LDA predicts that fluorite-type In2Au has a DOS near E_F (about ±0.2 eV) of 0.339 states/eV per atom, a mean Fermi velocity ⟨v_F⟩ of 11.48 10⁵ m/s, a VRH shear modulus G of 22.83 GPa, a Young's modulus E in the Hill approximation of 62.51 GPa, a stiffness matrix element C11 of 104.5 GPa and a stiffness matrix element C12 of 66.95 GPa.

PBEsol gives HfGe2Si3N8 (Pm, monoclinic) an atomic volume of 12.0 Å³/atom.

PBE gives LiKHI (P4mm, tetragonal) (biaxial ε_∥ = -1.5%, (100) plane) (remark: doubtful) a m_h* (harmonic average over directions) of 0.668 m_e.

PBEsol gives NiCoHfSi2 (I-4m2, tetragonal) (+1% uniaxial strain parallel to [110]) a theoretical bandgap energy of 0.00 eV.

PBE+D3(BJ) predicts that ordered W0.5Mo0.5STe (P3m1, trigonal) (biaxial ε_∥ = +3%, (0001) plane) (remark: without LO-TO splitting) has a highest-frequency Γ mode without LO–TO splitting of 400 cm-1.

PBEsol predicts that CdGaInO4 (R3m, rhombohedral) has an atomic volume of 12.8 Å³/atom.

PBE+D3 gives Au2Ba3 (R-3, rhombohedral) (biaxial ε_∥ = -2%, (0001) plane) a DOS near E_F (about ±0.4 eV) of 0.802 states/eV per atom.

PBEsol gives CoCu3 (Cmmm) (+1.5% biaxial strain in the (001) plane) a unit-cell edge length a of 5.117 Å, a cell parameter along the b axis of 7.292 Å, a unit cell dimension c of 2.422 Å, a crystal density of 9.170 g/cm3, a mean nearest-neighbour (NN) spacing of 2.422 Å and a minimum first-shell coordination distance d_min of Cu of 2.422 Å.

PBE predicts that a two-dimensional structure of germanium telluride (GeTe) (remark: doubtful: so small a gap may close between the k-points) has a theoretical bandgap energy of 0.02 eV.

r2SCAN gives a two-dimensional structure of ordered Hf0.5Zr0.5Se3 (in-plane strain: +3%, biaxial) (remark: doubtful) an EA of 4.82 eV.

LDA gives ordered LiCl0.5I0.5 (R-3m, rhombohedral) a lowest optical-branch frequency at the BZ center (negative for an imaginary mode) of 79.28 cm-1 and a direction-averaged optical dielectric constant of 3.931.

PBEsol gives CaH2GeO4 (I-42d, tetragonal) an atomic volume of 10.2 Å³/atom.

Stillinger-Weber (force field) gives cadmium sulfide (CdS) (P3m1, trigonal) (biaxially strained by +3% in the (0001) plane, cell otherwise fixed) a strain energy per atom of 20.37 meV/atom and a mean in-plane stress σ_∥ (positive = tensile) of 4.152 GPa.

PBE gives TiPtPd2Si4 (Pm) a unit-cell edge length a of 5.850 Å, a cell parameter along the b axis of 3.201 Å, a unit cell dimension c of 6.532 Å, a crystal density of 7.713 g/cm3, a mean nearest-neighbour (NN) spacing of 2.493 Å and an interaxial angle β in the conventional cell of 90.44 degrees.

PET-OMAD-S (machine-learned potential) predicts that AlBaSi (P-6m2, hexagonal) (biaxial ε_∥ = -0.5%, (0001) plane) has an atomic volume of 26.7 Å³/atom.

r2SCAN gives Rh5Sc (P6/mmm, hexagonal) a DOS near E_F (about ±0.2 eV) of 1.237 states/eV per atom.